{"compound": "BiAlTeO6", "space_group": "P312", "method": "r2SCAN meta-GGA", "high-frequency dielectric constant ε∞ (r2SCAN)": 4.42}
{"compound": "In5As3Se3", "space_group": "Pmm2, #25", "method": "r2SCAN meta-GGA", "high-frequency dielectric constant ε∞ (r2SCAN)": 9.13}
{"compound": "Cu2Al2TeSe3", "space_group": "C2, #5", "method": "r2SCAN meta-GGA", "high-frequency dielectric constant ε∞ (r2SCAN)": 7.42}
{"compound": "Mg2TeSe", "space_group": "R3m, #160", "method": "r2SCAN meta-GGA", "high-frequency dielectric constant ε∞ (r2SCAN)": 4.67}
{"compound": "elpasolite K2NaInF6", "method": "r2SCAN meta-GGA", "high-frequency dielectric constant ε∞ (r2SCAN)": 2.00}
{"compound": "TaSbO4", "space_group": "Pnna", "method": "r2SCAN meta-GGA", "high-frequency dielectric constant ε∞ (r2SCAN)": 5.34}
{"compound": "SrCa2WN4", "space_group": "Pbca", "method": "r2SCAN meta-GGA", "high-frequency dielectric constant ε∞ (r2SCAN)": 4.89}
{"compound": "Bi2GeTe4", "space_group": "R-3m, #166", "method": "r2SCAN meta-GGA", "high-frequency dielectric constant ε∞ (r2SCAN)": 29.39}
{"compound": "Ca4ZnO5", "space_group": "R-3m", "method": "r2SCAN meta-GGA", "high-frequency dielectric constant ε∞ (r2SCAN)": 3.77}
{"compound": "Ca3AlSb3", "space_group": "Pnma", "method": "r2SCAN meta-GGA", "high-frequency dielectric constant ε∞ (r2SCAN)": 10.19}
{"compound": "Ga2TeSe2", "space_group": "I4_1md, #109", "method": "r2SCAN meta-GGA", "high-frequency dielectric constant ε∞ (r2SCAN)": 6.26}
{"compound": "CaZn2Se3", "space_group": "Cc, #9", "method": "r2SCAN meta-GGA", "high-frequency dielectric constant ε∞ (r2SCAN)": 5.42}
{"compound": "spinel CuInSnS4", "space_group": "Imma, #74", "method": "r2SCAN meta-GGA", "high-frequency dielectric constant ε∞ (r2SCAN)": 8.87}
{"compound": "Cu2ZnSiS4", "space_group": "Pmn21", "method": "r2SCAN meta-GGA", "high-frequency dielectric constant ε∞ (r2SCAN)": 6.69}
{"compound": "α-calcium pentafluoroaluminate", "method": "r2SCAN meta-GGA", "high-frequency dielectric constant ε∞ (r2SCAN)": 1.96}
{"compound": "CuInW2O8", "space_group": "C2/c, #15", "method": "r2SCAN meta-GGA", "high-frequency dielectric constant ε∞ (r2SCAN)": 7.68}
{"compound": "InGeO3", "space_group": "P-31m, #162", "method": "r2SCAN meta-GGA", "high-frequency dielectric constant ε∞ (r2SCAN)": 3.83}
{"compound": "β-distrontium silicate", "space_group": "P2_1/c, #14", "method": "r2SCAN meta-GGA", "high-frequency dielectric constant ε∞ (r2SCAN)": 3.07}
{"compound": "TiGeO4", "space_group": "I4_1md, #109", "method": "r2SCAN meta-GGA", "high-frequency dielectric constant ε∞ (r2SCAN)": 5.57}
{"compound": "silicon(IV) sulfide", "space_group": "P2_1/c, #14", "method": "r2SCAN meta-GGA", "high-frequency dielectric constant ε∞ (r2SCAN)": 4.49}
{"compound": "Ga2Ge4O11", "space_group": "P-1, #2", "method": "r2SCAN meta-GGA", "high-frequency dielectric constant ε∞ (r2SCAN)": 2.91}
{"compound": "Li5AsSe4Br2", "space_group": "Amm2", "method": "r2SCAN meta-GGA", "high-frequency dielectric constant ε∞ (r2SCAN)": 4.69}
{"compound": "ScTe5", "space_group": "P-1", "method": "r2SCAN meta-GGA", "high-frequency dielectric constant ε∞ (r2SCAN)": 18.58}
{"compound": "aluminium tetraoxycarbide", "space_group": "Cmc2_1, #36", "method": "r2SCAN meta-GGA", "high-frequency dielectric constant ε∞ (r2SCAN)": 3.14}
{"compound": "CaSc2S4", "space_group": "Pnma, #62", "method": "r2SCAN meta-GGA", "high-frequency dielectric constant ε∞ (r2SCAN)": 6.78}
{"compound": "hemimorphite (Zn4Si2O7(OH)2·H2O)", "method": "r2SCAN meta-GGA", "high-frequency dielectric constant ε∞ (r2SCAN)": 2.67}
{"compound": "CaSn2O5", "space_group": "Pbam, #55", "method": "r2SCAN meta-GGA", "high-frequency dielectric constant ε∞ (r2SCAN)": 3.73}
{"compound": "Zr3Sn7O20", "space_group": "Cmmm", "method": "r2SCAN meta-GGA", "high-frequency dielectric constant ε∞ (r2SCAN)": 4.24}
{"compound": "calcium magnesium orthosilicate olivine", "method": "r2SCAN meta-GGA", "high-frequency dielectric constant ε∞ (r2SCAN)": 2.75}
{"compound": "SrHfN2", "space_group": "P4/nmm, #129", "method": "r2SCAN meta-GGA", "high-frequency dielectric constant ε∞ (r2SCAN)": 6.00}
{"compound": "LiSrBi", "space_group": "Pnma, #62", "method": "r2SCAN meta-GGA", "high-frequency dielectric constant ε∞ (r2SCAN)": 9.95}
{"compound": "AuIn5Se4S4", "space_group": "Cmm2, #35", "method": "r2SCAN meta-GGA", "high-frequency dielectric constant ε∞ (r2SCAN)": 6.92}